Computed values

Calculations on HfCl4 adsorbed on a full inhibitor layer of ethanol (bound by EtOH + OH* → C2H5O* + H2O; 4.1 per nm²), less one molecule per cell, on amorphous TiO2 with 4.1 OH per nm² (1.46 nm² cell) with optB88-vdW//r²SCAN+rVV10 (remark: not checked against measurements; includes a rearrangement of the surface; one patch of a glass that a learned potential made) yield a molecular adsorption energy (negative if bound) of -1.98 eV.
Calculations on TiO₂:Zr (rutile, 1 Zr_Ti in 8 f.u.) ((110) film at +2% biaxial strain, space group Cm, the ideal rutile cell's axes a ≤ b) with PBEsol on r²SCAN+rVV10 geometries (remark: this method missed its lab check; for one orientation of the dopants; its symmetry isn't settled) yield an optical permittivity along a of 6.52, an optical permittivity along b of 6.52 and an optical permittivity along c of 7.86.
Calculations on Si(nPr)Cl3 adsorbed on amorphous SiO2 with 4.1 OH per nm² (coverage 0.69 × 10¹⁴ cm⁻², molecular state) with rev-vdW-DF2//r²SCAN+rVV10 (remark: the same calculation in r2SCAN+rVV10 missed its lab check; one small patch, and a learned potential made the glass; the surface is metastable, as it has a lower form) yield an adsorption energy (negative if bound) of -0.79 eV.
Calculations on an O atom (bonded to 3 In at 2.07 to 2.15 Å) in amorphous In-Ga-Zn-O (In:Ga:Zn = 2:1:1) (pristine structure from quench run 1) with HSE06 on r²SCAN geometries (remark: such values missed their lab check; a learned potential made the glass; the sign means little, as η is near 1) yield a quadrupole coupling C_Q of ¹⁷O of -5.44 MHz.
With PBEsol ΔSCF on r²SCAN+rVV10 geometries, we obtain for a Si atom (in Cl3Si; bonded to 3 Cl, and to 2 O of the surface) of reacted SiCl4 (split into Cl3Si (on Hf and O) and Cl (on Hf)) on surface-hydroxylated m-HfO₂(-111) (2.3 OH_t and 2.3 OH_br per nm²) (coverage 0.76 × 10¹⁴ cm⁻²) (remark: its lab check passed, but had no case like this; other products may be lower) a core-level Si 2p3/2 binding energy (from the vacuum level of the adsorbate-free surface, calibrated to one measured line) of 108.26 eV.
With r²SCAN+rVV10, we obtain for the band of the bend of SiH bonded to three Si (2 modes per cell) at the reacting site after the step SiHCl3(g) → SiCl3* + H* (at the two atoms of one dimer (bare Si and bare Si)) on bare silicon (001) surface with a 2×1 reconstruction (2.4 nm² supercell) (remark: not checked against measurements; this method's intensities are noisy on Si and Ge, and weak ones by twofold or more; the product may have lower forms) an infrared intensity (per cell, field normal to the surface) of 0.7 km/mol.
Calculations on the etch step NF3(g) → F (on 3 Cu) + NF2 (on 1 Cu) (NF3 breaking its N-F bond) on bare Cu(111) surface (surface unit cell of 0.88 nm²) with r²SCAN+rVV10 yield a zero-point correction to the adsorption energy before reaction of 0.01 eV and a zero-point correction to the reaction energy (from the separated reactants to the product) of -0.05 eV.
With ωB97M-V//ωB97X-D3(BJ), we obtain for gaseous Ti(NEtMe)4 (name: tetrakis(ethylmethylamido)titanium) (remark: not checked against measurements) a vertical ionization energy of 7.33 eV, an adiabatic ionization energy of 6.68 eV, an adiabatic electron affinity of 0.60 eV and an anion vertical detachment energy of 1.13 eV.
Calculations on a pair of neutral V and As atoms in vacuum (lowest electronic state found, relative to the separated-atom limit) with scalar-relativistic LDA (remark: not checked against measurements) yield an interaction energy (0.25 Å apart) of 8127.1 eV, an interaction energy (0.3 Å apart) of 5280.8 eV, an interaction energy (0.35 Å apart) of 3635.3 eV, an interaction energy (0.4 Å apart) of 2549.3 eV, an interaction energy (0.45 Å apart) of 1767.9 eV and an interaction energy (0.5 Å apart) of 1257.7 eV.
With DFT-PBEsol, we obtain for hexagonal ZrP (r2SCAN lattice parameters and atomic positions) a ballistic conductance per area (across the (0001) plane) of 0.228 ×10¹⁵ S/m², a ballistic conductance per area (across the (10-10) plane) of 0.308 ×10¹⁵ S/m², a ballistic conductance per area (across the (11-20) plane) of 0.314 ×10¹⁵ S/m² and a ballistic conductance per area (across the (10-11) plane) of 0.304 ×10¹⁵ S/m².
Calculations on an hcp Ru bicrystal boundary of symmetric tilt type, GB plane (10-13), tilt axis [1-210] with DFT-r2SCAN yield a shortest Ru-Ru distance of 2.51 Å.
With transition-state theory on r²SCAN-D4//PBE0-D3(BJ), we obtain for the gas-phase reaction InMe2(dmp) + NH3 → InMe(NH2)(dmp) + CH4 (dmp: 3-dimethylaminopropyl) (remark: not checked against measurements; the barrier from the reactants' complex may be much higher) a log10 of the rate per molecule in s⁻¹ under 100 Pa of the co-reactant (200 °C) of -6.6, a log10 of the rate per molecule in s⁻¹ under 100 Pa of the co-reactant (300 °C) of -5.0 and a log10 of the rate per molecule in s⁻¹ under 100 Pa of the co-reactant (400 °C) of -3.9.
Calculations on a perovskite (SrTiO₃)_4 cell with 1 H inserted interstitially and Al occupying 1 of the Ti positions (most favorable arrangement found, cell and ions relaxed, space group P1, pseudo-cubic axes with a ≤ b ≤ c, monodomain fixed-strain response at 0 K) with r²SCAN+rVV10 with PBEsol's Born charges and ε∞ (remark: this method missed its lab check; seems to include a switch that may be irreversible; the cell is polar, so this may be a frozen ferroelectric's response; omits the quantum motion that keeps real SrTiO3 non-polar) yield a permittivity between fields of ±1 MV/cm (along b) of 127, a polarization induced by 1 MV/cm (along b, in the stiffer sense) of 8.78 μC/cm², an energy density stored at 1 MV/cm (along b, in the stiffer sense) of 3.25 J/cm³, a polarization induced by 1 MV/cm (along b, in the softer sense) of 13.56 μC/cm² and an energy density stored at 1 MV/cm (along b, in the softer sense) of 3.75 J/cm³.
Calculations on the nitrogen-on-oxygen substitutional defect in amorphous indium-gallium-zinc oxide (In:Ga:Zn molar ratio of 1:2:1) (O site originally coordinated by three Zn at 1.93, 1.94 and 2.01 Å and one Ga at 2.02 Å) with HISS (remark: a learned potential made the glass; not checked against measurements, and a related check on crystals missed; a single hole may be bound too weakly; one site in one model) yield a transition level below conduction band (+1/0) of 1.60 eV, a transition level below conduction band (0/-1) of 1.18 eV, a transition level above valence band (+1/0) of 1.89 eV and a transition level above valence band (0/-1) of 2.32 eV.
With r²SCAN+rVV10, we obtain for one He atom in glassy Si₃N₄ (in the ring of 4 Si and 4 N forming one cell's limiting constriction, whose centre lies 1.39 Å from the nearest atom of the undistorted network, shortest contact 2.04 Å for He···N) (remark: a learned potential made the glass) a length of the hop over the barrier of 3.9 Å, a largest net move of an atom of the glass in the hop over the barrier of 0.2 Å, a barrier of that single hop from its shallower side (at coarser settings) of 0.35 eV and a barrier of that single hop from its deeper side (at coarser settings) of 2.11 eV.
With DFT-r2SCAN, we obtain for AlRu [Pm-3m] (stretched along [111], otherwise unconstrained) (remark: run without spin, though a magnetic state lies lower at the highest stress) a lowest phonon frequency (over a small supercell's wavevectors without the translations, negative if imaginary, at 10% tensile strain) of 2.59 THz and a lowest phonon frequency (over a small supercell's wavevectors without the translations, negative if imaginary, at 12.5% tensile strain) of 1.86 THz.
Calculations on tetragonal MoGe₂ (r2SCAN lattice parameters and atomic positions) with PBEsol + Boltzmann transport with a constant mean free path (remark: the same calculation in r2SCAN missed its lab check; the mean Hall coefficient's sign depends on the scattering that is assumed) yield an ordinary weak-field Hall coefficient at 295 K (negative if electron-like) (field along a) of -17.3 ×10⁻¹⁰ m³/C, an ordinary weak-field Hall coefficient at 295 K (negative if electron-like) (field along c) of 26.0 ×10⁻¹⁰ m³/C and an ordinary weak-field Hall coefficient at 295 K (negative if electron-like) (averaged over directions) of -2.83 ×10⁻¹⁰ m³/C.
With DFT (LDA), we obtain for an α-In2Se3-type monolayer of Ga2S3 (at +2% biaxial strain, uniform polarization reversal at fixed lattice) (remark: not checked against measurements) a switching barrier of 107.80 meV per 5-atom cell.
Calculations on the reaction [C6H5N]H* + Hf(NMe2)4 → [C6H5N]Hf(NMe2)3* + HNMe2 (Hf(NMe2)4 = tetrakis(dimethylamido)hafnium) at a full inhibitor layer of aniline (bound by aniline → C6H6N* + ½ H2; 4.5 per nm²), less one molecule per cell, on pristine TiN(100) (1.78 nm² surface unit cell) with r²SCAN+rVV10 (remark: not checked against measurements; from a constrained structure, not a true saddle) yield a transition-state energy (relative to the separated reactants) of 0.68 eV and an activation barrier (from the adsorbed state) of 1.38 eV.
With scalar-relativistic r²SCAN, we obtain for a pair of neutral Ge and Rb atoms in vacuum (minimum-energy electronic state among those found) a highest occupied orbital energy (1.3 Å apart) of -2.93 eV, a highest occupied orbital energy (1.4 Å apart) of -2.92 eV, a highest occupied orbital energy (1.5 Å apart) of -2.90 eV, a highest occupied orbital energy (1.6 Å apart) of -2.86 eV, a highest occupied orbital energy (1.8 Å apart) of -2.77 eV and a highest occupied orbital energy (2 Å apart) of -2.68 eV.
With DFT-r2SCAN, we obtain for MoSi₂ [I4/mmm] (C11b phase, (110) equibiaxial tensile strain, relaxed along the plane normal) (remark: past the first instability in r2SCAN) a mean in-plane true stress (at 10% biaxial strain) of 31.8 GPa, a mean in-plane true stress (at 12% biaxial strain) of 33.7 GPa, a mean in-plane true stress (at 14% biaxial strain) of 34.6 GPa, a mean in-plane true stress (at 16% biaxial strain) of 34.3 GPa and a mean in-plane true stress (at 18% biaxial strain) of 32.6 GPa.
Calculations on As at the Al position in zinc-blende AlP [F-43m] with DD-RSH-CAM yield a zero phonon line (electron capture at charge +2) of 1.38 eV, a relaxation energy (electron capture at charge +2) of 0.28 eV, a mean phonon energy (electron capture at charge +2) of 43 meV, a lower bound on the Huang Rhys factor (electron capture at charge +2) of 6.5, a classical barrier to nonradiative capture (electron capture at charge +2) of 1.10 eV and an emission peak if radiative (electron capture at charge +2) of 1.11 eV.
With r²SCAN+rVV10, we obtain for wurtzite GaN alloyed with B at 8.33% of the cation sites ((0001)-oriented film at +2% biaxial strain, single Ga₄₄B₄N₄₈ special quasirandom structure) (remark: not checked against measurements) an electromechanical coupling kt² of 2.3 %.
With transition-state theory with Eckart tunneling on r²SCAN-D4//ωB97X-D3(BJ), we obtain for the gas-phase reaction CH3C(O)OH + cyclo[CH2SiH2CH2SiH2] → CH3SiH2CH2SiH2OC(CH3)O (second reactant: a molecular model of a carbosilane ring of two Si; surface modeled: a low-k organosilicate) (remark: not checked against measurements) a log10 of the rate constant in cm³ molecule⁻¹ s⁻¹ (100 °C, high-pressure limit) of -26.4, a log10 of the rate constant in cm³ molecule⁻¹ s⁻¹ (200 °C, high-pressure limit) of -24.1, a log10 of the rate constant in cm³ molecule⁻¹ s⁻¹ (300 °C, high-pressure limit) of -22.6 and a log10 of the rate constant in cm³ molecule⁻¹ s⁻¹ (400 °C, high-pressure limit) of -21.4.